## InKC2O6 [R-3]
mBEEF results
remark: doubtful
hole mass (harmonic mean over directions): 3.764 m_e

## Hg2CdS2Se [C2]
r2SCAN+rVV10 results
hole mass (harmonic mean over directions): 0.759 m_e

## CsPo [Pbam], +3% biaxial strain parallel to (001), zero out-of-plane strain
TASK results
hole mass (harmonic mean over directions): 0.826 m_e

## Al5Sb3Se3 [Pmm2], uniaxial strain ε = +2.4% along [010]
GGA-PBEsol results
hole mass (harmonic mean over directions): 0.260 m_e
energy relative to the unstrained cell: 3.217 meV/atom
uniaxial stress, positive in tension: 1.536 GPa

## YCO [C2/m]
r²SCAN results
hole mass (harmonic mean over directions): 2.126 m_e

## ScKC2O6 [R-3], cell parameters taken from KTlC2O6
r²SCAN results
remark: doubtful: two programs disagree under PBEsol
hole mass (harmonic mean over directions): 3.401 m_e

## 8H-zinc sulfide, biaxial ε_∥ = -1.2%, (11-20) plane
DFT-LDA results
hole mass (harmonic mean over directions): 0.387 m_e
experiment: unstrained ZnS (phase not stated): hole mass 0.58 m_e (300 K, zincblende and wurtzite not distinguished)

## Cs4RbAgO2Se [P4/mmm]
SOGGA11 results
remark: doubtful
hole mass (harmonic mean over directions): 2.783 m_e

## GaSCl [Amm2], biaxial ε_∥ = -0.75%, (001) plane
SCAN+rVV10 results
hole mass (harmonic mean over directions): 1.498 m_e
energy relative to the unstrained cell: 1.246 meV/atom
mean in-plane stress, positive in tension: -0.817 GPa

## C18H12 [C2/c], at 0.5 GPa
DFT-LDA results
hole mass (harmonic mean over directions): 1.895 m_e

## CdCsCO3F [P-6m2]
BLYP results
remark: doubtful
hole mass (harmonic mean over directions): 5.381 m_e

## herzenbergite (tin monosulfide), +1.6% biaxial strain parallel to (001), zero out-of-plane strain
r²SCAN results
hole mass (harmonic mean over directions): 0.644 m_e
energy relative to the unstrained cell: 2.452 meV/atom
mean in-plane stress, positive in tension: 0.963 GPa
experiment: unstrained SnS (orthorhombic, Pnma): hole mass 0.95 m_e (density-of-states)

## CH7N7O4 [Pc], +3.6% biaxial strain in the (001) plane
r2SCAN+D3(BJ) results
remark: doubtful
hole mass (harmonic mean over directions): 5.173 m_e

## xenon difluoride [I4/mmm], uniaxial strain ε = -0.75% along [001]
rVV10 results
hole mass (harmonic mean over directions): 1.396 m_e
energy relative to the unstrained cell: 0.181 meV/atom
uniaxial stress, positive in tension: -0.378 GPa

## Nb2Ca3O8 [R-3m]
r²SCAN results
remark: doubtful
hole mass (harmonic mean over directions): 1.901 m_e

## SnZrSi2O8 [I-4], biaxial ε_∥ = -3%, (001) plane
MS-B86bl results
remark: doubtful
hole mass (harmonic mean over directions): 1.725 m_e

## neon [P63/mmc]
DFT-LDA results
remark: doubtful
hole mass (harmonic mean over directions): 4.071 m_e

## krypton [Fm-3m]
HSE06+D3 results
remark: doubtful
hole mass (harmonic mean over directions): 2.670 m_e

## Hg2GeSe4 [I-42m]
r²SCAN results
hole mass (harmonic mean over directions): 0.243 m_e
median energy of the optical transitions: 3.962 eV

## hexagonal boron nitride
DFT-LDA results
remark: doubtful
hole mass (harmonic mean over directions): 0.896 m_e

## GaSBr [Amm2]
rev-vdW-DF2 results
remark: doubtful
hole mass (harmonic mean over directions): 0.707 m_e

## carbon diselenide [P42/mnm]
HSE06+D3 results
remark: doubtful
hole mass (harmonic mean over directions): 0.923 m_e

## ZrScNO2 [Imma]
r²SCAN results
hole mass (harmonic mean over directions): 0.359 m_e
median energy of the optical transitions: 5.210 eV

## C10H6Cl2N2S2 [P-1], at a pressure of 2 GPa
r2SCAN+D3(BJ) results
hole mass (harmonic mean over directions): 3.949 m_e

## HgCd2Mg2Te5 [Cm]
GGA-PBEsol results
hole mass (harmonic mean over directions): 0.225 m_e

## Ga2Y2Sc3N7 [R3m]
GGA-PBEsol results
hole mass (harmonic mean over directions): 0.559 m_e

## Pb2Be2KRb3 [Pm]
r²SCAN results
hole mass (harmonic mean over directions): 1.105 m_e

## C8H8OSe2 [P-1], at 0.5 GPa
BEEF-vdW results
hole mass (harmonic mean over directions): 2.344 m_e

## VLiSe2 [R3m]
M11-L results
hole mass (harmonic mean over directions): 1.691 m_e

## aluminum selenide [Pna21], at a pressure of 6 GPa
GGA-PBEsol results
hole mass (harmonic mean over directions): 0.321 m_e

## Cd6S2SeTe3 [Cm], +1% biaxial strain in the (001) plane
mTASK results
hole mass (harmonic mean over directions): 0.355 m_e

## IrKSe2 [R-3m]
GGA-PBEsol results
hole mass (harmonic mean over directions): 0.802 m_e
shear modulus (Hill average): 34.27 GPa
Young's modulus (Hill average): 86.75 GPa
elastic constant C11: 151.0 GPa
elastic constant C12: 45.13 GPa